Computed values

Compound & Symmetry & Case & Theory & Remark & Result \\
\hline
adlayer of RuCp on Ru(0001) & - & simulation cell of 1.02 nm² in the surface plane & rev-vdW-DF2 & - & work function of the adsorbate-covered surface at 3.9 per nm² 3.62 eV; average net Bader charge on each adsorbate at 3.9 nm^-2 -0.01 e \\
coherently strained Re on Pd(111) & - & 2 ML coverage & r2SCAN+rVV10 & the slab's magnetism may be an artefact & workfunction 5.10 eV; shortest adlayer–Pd(substrate) interatomic distance, first adlayer 2.73 Å; Bader charge q per atom, first atomic layer 0.24 e; absolute Hirshfeld spin moment per atom of the top layer 0.00 Bohr magnetons; d-band center of the top layer relative to the Fermi level -0.47 eV \\
I adlayer on the mixed Al/Rh-terminated RhAl(110) surface & - & simulation cell of 1.01 nm² in the surface plane & rev-vdW-DF2 & at best metastable in rev-vdW-DF2 & work function of the adsorbate-covered surface at 8.9 per nm² 5.31 eV; average net Bader charge on each adsorbate at 8.9 nm^-2 -0.26 e \\
adsorbed OH on the Al/Ir-terminated (110) surface of IrAl & - & simulation cell of 1.02 nm² in the surface plane & rev-vdW-DF2 & - & work function of the adsorbate-covered surface at 1.0 per nm² 4.71 eV; average net Bader charge on each adsorbate at 1.0 nm^-2 -0.81 e; work function of the adsorbate-covered surface at 3.9 per nm² 3.47 eV; average net Bader charge on each adsorbate at 3.9 nm^-2 -0.82 e \\
TiN (titanium(III) nitride) & Fm-3m & isolated 1.48 nm thick (100) slab, thickness of 7 atomic planes & r2SCAN & this method missed its lab check on elements' work functions & WF 2.72 eV \\
NH3-covered Si-terminated tetragonal MoSi2(112) & - & simulation cell of 1.24 nm² in the surface plane & rev-vdW-DF2 & - & work function of the adsorbate-covered surface at 0.8 per nm² 3.56 eV; average net Bader charge on each adsorbate at 0.8 nm^-2 0.03 e; work function of the adsorbate-covered surface at 3.2 per nm² 2.03 eV; average net Bader charge on each adsorbate at 3.2 nm^-2 -0.08 e; work function of the adsorbate-covered surface at 4.8 per nm² 2.21 eV; average net Bader charge on each adsorbate at 4.8 nm^-2 -0.17 e \\
Mg (single atom) / free-standing pristine 1L 1H-NbS2 & - & adsorbed state, 48-atom supercell of the sheet & rev-vdW-DF2 & - & Φ (atom side) 5.24 eV \\
TaN (tantalum(III) nitride) & P-6m2 & isolated 0.72 nm thick (0001) slab, 5 atomic planes, top and bottom surfaces terminated by tantalum & PBEsol on rescaled r2SCAN geometries & this method missed its lab check on elements' work functions & WF 5.18 eV \\
NH2 adsorbed on Rh(111) & - & simulation cell of 1.01 nm² in the surface plane & rev-vdW-DF2 & a forced packing, past saturation & work function of the adsorbate-covered surface at 15.9 per nm² 2.16 eV; average net Bader charge on each adsorbate at 15.9 nm^-2 -0.34 e \\
NiSi2 & Fm-3m & free-standing 1.05 nm diameter [100] nanowire, 36 atoms per repeat, as Ni12Si24 & RPBE on rescaled r2SCAN geometries & this method missed its lab check on elements' work functions & WF 4.40 eV \\
pseudomorphic Rh on clean TiN(100) & - & 1-ML overlayer & r2SCAN+rVV10 & - & workfunction 4.24 eV; shortest adlayer–N(substrate) interatomic distance, first adlayer 1.96 Å; Bader charge q per atom, first atomic layer -0.25 e; absolute Hirshfeld spin moment per atom of the top layer 0.00 Bohr magnetons; d-band center of the top layer relative to the Fermi level -1.73 eV \\
coherently strained Nb on W(100) & - & 1-ML overlayer & r2SCAN+rVV10 & the slab's magnetism may be an artefact & workfunction 3.86 eV; shortest adlayer–W(substrate) interatomic distance, first adlayer 2.73 Å; Bader charge q per atom, first atomic layer 0.35 e; absolute Hirshfeld spin moment per atom of the top layer 0.80 Bohr magnetons; d-band center of the top layer relative to the Fermi level 0.62 eV \\
Mo (molybdenum) & Im-3m & isolated 4.01 nm thick (110) slab, thickness of 18 atomic planes & RPBE on rescaled r2SCAN geometries & this method missed its lab check on elements' work functions & WF 4.40 eV \\
pseudomorphic Hf on clean TiC(100) & - & 3 ML coverage & r2SCAN+rVV10 & - & workfunction 4.29 eV; shortest adlayer–C(substrate) interatomic distance, first adlayer 2.27 Å; Bader charge q per atom, first atomic layer 0.30 e; absolute Hirshfeld spin moment per atom of the top layer 0.56 Bohr magnetons; d-band center of the top layer relative to the Fermi level 1.78 eV \\
CH3-covered Al-terminated θ-CuAl2(001) & - & simulation cell of 1.46 nm² in the surface plane & rev-vdW-DF2 & - & work function of the adsorbate-covered surface at 8.2 per nm² 4.59 eV; average net Bader charge on each adsorbate at 8.2 nm^-2 -0.68 e; work function of the adsorbate-covered surface at 9.6 per nm² 4.52 eV; average net Bader charge on each adsorbate at 9.6 nm^-2 -0.68 e \\
pseudomorphic Os on Au(111) & - & 2 monolayers & r2SCAN+rVV10 & - & workfunction 5.13 eV; shortest adlayer–Au(substrate) interatomic distance, first adlayer 2.84 Å; Bader charge q per atom, first atomic layer 0.17 e; absolute Hirshfeld spin moment per atom of the top layer 0.00 Bohr magnetons; d-band center of the top layer relative to the Fermi level -1.76 eV \\
NH3/δ-Ni2Si(100), Ni-terminated surface (lattice constants c > a > b) & - & simulation cell of 1.05 nm² in the surface plane & rev-vdW-DF2 & - & work function of the adsorbate-covered surface at 3.8 per nm² 2.12 eV; average net Bader charge on each adsorbate at 3.8 nm^-2 0.06 e; work function of the adsorbate-covered surface at 4.8 per nm² 2.13 eV; average net Bader charge on each adsorbate at 4.8 nm^-2 0.03 e; work function of the adsorbate-covered surface at 5.7 per nm² 2.19 eV; average net Bader charge on each adsorbate at 5.7 nm^-2 0.01 e \\
Ir (iridium) & Fm-3m & isolated 0.67 nm thick (111) slab, 3 atomic planes, ordered array of 7.8 N adatoms per nm² on the upper surface & r2SCAN & this method missed its lab check on elements' work functions; the adsorbed layer is unstable against desorbing as molecules & mean work function φ (upper and lower surfaces) 5.90 eV \\
NbAs (niobium monoarsenide) & I41md & isolated [100] nanowire with a diameter of 1.02 nm, made, 16-atom Nb8As8 repeat unit & PBEsol on rescaled r2SCAN geometries & this method missed its lab check on elements' work functions; partly reconstructed from the ideal cut & WF 4.26 eV \\
layer of NO adsorbed on the silicon-terminated (210) face of TiSi (indexed with b < c < a) & - & simulation cell of 0.97 nm² in the surface plane & rev-vdW-DF2 & - & work function of the adsorbate-covered surface at 1.0 per nm² 4.99 eV; average net Bader charge on each adsorbate at 1.0 nm^-2 -1.70 e; work function of the adsorbate-covered surface at 2.1 per nm² 5.32 eV; average net Bader charge on each adsorbate at 2.1 nm^-2 -1.68 e; work function of the adsorbate-covered surface at 4.1 per nm² 5.97 eV; average net Bader charge on each adsorbate at 4.1 nm^-2 -1.66 e \\
CoAl (cobalt monoaluminide) & Pm-3m & isolated [100] nanowire with a diameter of 0.45 nm, made, 4-atom Al2Co2 repeat unit & RPBE on rescaled PBEsol geometries & this method missed its lab check on elements' work functions & WF 3.85 eV \\
overlayer of CHC on Si-terminated C54-phase TiSi2(111) & - & simulation cell of 1.36 nm² in the surface plane & rev-vdW-DF2 & the surface itself rearranges; a forced packing, past saturation & work function of the adsorbate-covered surface at 12.5 per nm² 3.36 eV; average net Bader charge on each adsorbate at 12.5 nm^-2 -1.59 e \\
Ta & Im-3m & free-standing 3.98 nm thick (110) film, 17 atomic layers & r2SCAN & this method missed its lab check on elements' work functions & WF 4.84 eV \\
adsorbed CH3CH(CH2)CH3 on the Al/Sc-terminated (111) surface of Al3Sc & - & simulation cell of 1.16 nm² in the surface plane & rev-vdW-DF2 & the surface itself rearranges; at best metastable in rev-vdW-DF2; a forced packing, past saturation; may be far too high, as forms that rebuild the surface were set aside & work function of the adsorbate-covered surface at 6.9 per nm² 3.49 eV; average net Bader charge on each adsorbate at 6.9 nm^-2 -0.76 e \\
initially bare Ag(111), after adsorbing 20.8 Cl per nm² & - & 0.86 nm² cell & RPBE//r2SCAN+rVV10 & a rebuilt layer, which a real surface needn't reach; r2SCAN+rVV10 missed its lab check on level shifts & surface work function 5.57 eV; shift in work function (ΔΦ) caused by the surface modification 1.31 eV \\
Rh adatoms on the Si-terminated (011) surface of MnP-type RhSi (axes b < a < c) & - & simulation cell of 1.58 nm² in the surface plane & rev-vdW-DF2 & lies above a mixture of thinner and denser layers in rev-vdW-DF2 & work function of the adsorbate-covered surface at 2.5 per nm² 4.73 eV; average net Bader charge on each adsorbate at 2.5 nm^-2 -0.50 e; work function of the adsorbate-covered surface at 5.1 per nm² 4.65 eV; average net Bader charge on each adsorbate at 5.1 nm^-2 -0.53 e \\
coherently strained Ti on Pd(111) & - & 1-ML overlayer & r2SCAN+rVV10 & the program warned about an electronic state; the slab's magnetism may be an artefact & workfunction 4.32 eV; shortest adlayer–Pd(substrate) interatomic distance, first adlayer 2.66 Å; Bader charge q per atom, first atomic layer 0.49 e; absolute Hirshfeld spin moment per atom of the top layer 1.20 Bohr magnetons; d-band center of the top layer relative to the Fermi level 1.11 eV \\
F-covered Cu(110) at a coverage of 1.4 F atoms/nm², starting from the clean surface & - & lateral cell area of 0.72 nm² & r2SCAN+rVV10 & this method missed its lab check on level shifts & surface work function 5.04 eV; shift in work function (ΔΦ) caused by the surface modification 0.50 eV \\
NiSi & Pnma & free-standing 2.34 nm thick (010) film, 14 atomic layers & PBEsol on rescaled r2SCAN geometries & this method missed its lab check on elements' work functions & WF 4.86 eV \\
one Mo atom on free-standing pristine graphene & - & where it lands, in a periodic sheet of 72 atoms & r2SCAN+rVV10 & - & Φ (atom side) 4.17 eV \\
pseudomorphic Co on Pd(100) & - & 1 monolayer & r2SCAN+rVV10 & the slab's magnetism may be an artefact & workfunction 4.29 eV; shortest adlayer–Pd(substrate) interatomic distance, first adlayer 2.56 Å; Bader charge q per atom, first atomic layer 0.28 e; absolute Hirshfeld spin moment per atom of the top layer 2.18 Bohr magnetons; d-band center of the top layer relative to the Fermi level -1.62 eV \\
Mo2N & I41/amd & free-standing 0.57 nm diameter [100] nanowire, 9 atoms per repeat, as Mo6N3 & PBEsol on rescaled r2SCAN geometries & this method missed its lab check on elements' work functions; partly reconstructed from the ideal cut; counted from a Fermi level inside its gap & WF 3.99 eV \\